## Cd2HgS2Se (P3m1), (11-20) surface, 8.5 Å film
DFT-PBE results
avg. NN distance r_NN: 2.535 Å
geometric slab thickness excluding atomic radii: 7.092 Å
shortest interatomic contact: 2.501 Å

## RuNiSi4 (101) (P4/mmm, tetragonal), 12.7 Å film
DFT-PBEsol results
avg. NN distance r_NN: 2.312 Å
geometric slab thickness excluding atomic radii: 10.78 Å
shortest interatomic contact: 2.264 Å

## PbTe (lead monotelluride) (P63/mmc, hexagonal), (010)-oriented surface, 15.5 Å film
DFT-r2SCAN results
avg. NN distance r_NN: 3.151 Å
geometric slab thickness excluding atomic radii: 14.33 Å
shortest interatomic contact: 3.107 Å

## Zn6TeS2Se3 (100) (C2, monoclinic), 17.9 Å film
DFT-PBEsol results
avg. NN distance r_NN: 2.362 Å
geometric slab thickness excluding atomic radii: 16.32 Å
shortest interatomic contact: 2.265 Å

## Bi4Sb2Te9 (C2/m), sheet, 2 layers
PBE+D3(BJ) results
avg. NN distance r_NN: 3.054 Å
out-of-plane distance between the outermost atoms: 17.74 Å
mean layer spacing: 10.14 Å

## Si2CGe (P3m1), (11-20) surface, 5.2 Å film
DFT-PBEsol results
avg. NN distance r_NN: 1.989 Å
geometric slab thickness excluding atomic radii: 4.748 Å
shortest interatomic contact: 1.802 Å

## SrFe2As2 (strontium iron arsenide) (I4/mmm, tetragonal), (100)-oriented surface, 6.0 Å film
DFT-PBE results
avg. NN distance r_NN: 2.514 Å
geometric slab thickness excluding atomic radii: 4.400 Å
shortest interatomic contact: 2.301 Å

## ScInN2 (11-20) (R-3m, rhombohedral), 6.5 Å film
DFT-PBEsol results
avg. NN distance r_NN: 2.116 Å
geometric slab thickness excluding atomic radii: 4.743 Å
shortest interatomic contact: 2.059 Å

## TaSnSe4 (P2/m, monoclinic), two-dimensional (2D) nanosheet, 3 layers
PBE+D3(BJ) results
avg. NN distance r_NN: 2.613 Å
out-of-plane distance between the outermost atoms: 15.04 Å
mean layer spacing: 5.939 Å

## InAlPAs (11-20) (R3m, rhombohedral), 10.2 Å film
DFT-PBEsol results
avg. NN distance r_NN: 2.430 Å
geometric slab thickness excluding atomic radii: 9.079 Å
shortest interatomic contact: 2.327 Å

## HfCoNiSi2 (100) (I-4m2, tetragonal), 3.7 Å film
DFT-PBEsol results
avg. NN distance r_NN: 2.241 Å
geometric slab thickness excluding atomic radii: 2.996 Å
shortest interatomic contact: 2.190 Å

## PbGeCTe (R3m, rhombohedral), two-dimensional (2D) nanosheet, 1 layer
rev-vdW-DF2 results
avg. NN distance r_NN: 2.279 Å
out-of-plane distance between the outermost atoms: 5.685 Å
length of lattice vector a: 3.311 Å

## I-copper tungsten sulfide (I-42m, tetragonal), two-dimensional (2D) nanosheet, 2 layers
r2SCAN+D3(BJ) results
avg. NN distance r_NN: 2.251 Å
out-of-plane distance between the outermost atoms: 7.683 Å
mean layer spacing: 5.099 Å

## YPbPSe (110) (P4/mmm, tetragonal), 8.9 Å film
DFT-PBE results
avg. NN distance r_NN: 2.850 Å
geometric slab thickness excluding atomic radii: 6.270 Å
shortest interatomic contact: 2.695 Å

## TiS (P-6m2), (11-20) surface, 6.5 Å film
DFT-PBE results
avg. NN distance r_NN: 2.411 Å
geometric slab thickness excluding atomic radii: 5.301 Å
shortest interatomic contact: 2.385 Å

## chromium gallium carbide MAX phase (10-10), 9.8 Å film
DFT-PBEsol results
avg. NN distance r_NN: 2.092 Å
geometric slab thickness excluding atomic radii: 8.977 Å
shortest interatomic contact: 1.918 Å

## Pb3Se2Te (110) (I4/mmm, tetragonal), 6.2 Å film
DFT-PBEsol results
avg. NN distance r_NN: 2.884 Å
geometric slab thickness excluding atomic radii: 3.438 Å
shortest interatomic contact: 2.806 Å

## Hg (quicksilver), (001)-oriented film, about 8 Å thick, with Zn for the outermost Hg
DFT-PBE results
avg. NN distance r_NN: 2.726 Å
out-of-plane distance between the outermost atoms: 3.169 Å
substituent–host NN distance in the slab: 2.726 Å

## CoCuSi2 (010) (Pmn21, orthorhombic), 10.3 Å film
DFT-PBEsol results
avg. NN distance r_NN: 2.289 Å
geometric slab thickness excluding atomic radii: 9.137 Å
shortest interatomic contact: 2.231 Å

## CV2, (10-10)-oriented film, about 10 Å thick, with W for the outermost V
DFT-PBEsol results
avg. NN distance r_NN: 2.010 Å
out-of-plane distance between the outermost atoms: 8.739 Å
substituent–host NN distance in the slab: 2.012 Å

## orthorhombic germanium(II) sulfide (Pnma, orthorhombic), two-dimensional (2D) nanosheet, 3 layers
rev-vdW-DF2 results
avg. NN distance r_NN: 2.446 Å
out-of-plane distance between the outermost atoms: 13.15 Å
mean layer spacing: 5.265 Å

## chalcopyrite cadmium tin diarsenide (110), 4.3 Å film
DFT-PBEsol results
avg. NN distance r_NN: 2.560 Å
geometric slab thickness excluding atomic radii: 3.122 Å
shortest interatomic contact: 2.546 Å

## TaNbC2 (P4/mmm), (110) surface, 4.4 Å film
DFT-PBEsol results
avg. NN distance r_NN: 2.135 Å
geometric slab thickness excluding atomic radii: 2.291 Å
shortest interatomic contact: 2.118 Å

## wurtzite zinc telluride (10-10), 3.8 Å film
DFT-PBE results
avg. NN distance r_NN: 2.606 Å
geometric slab thickness excluding atomic radii: 1.880 Å
shortest interatomic contact: 2.606 Å